Calculated properties

| crystal | space group | system | functional | remark | energy of formation [eV] |
|---|---|---|---|---|---|
| ordered Hf0.75Ti0.25Se2 | R-3m | neutral oxygen in an interstitial position, 24-atom host supercell, chemical potentials taken from the elemental phases | SOGGA | doubtful: it includes the strain energy of another functional's geometry | -2.1 |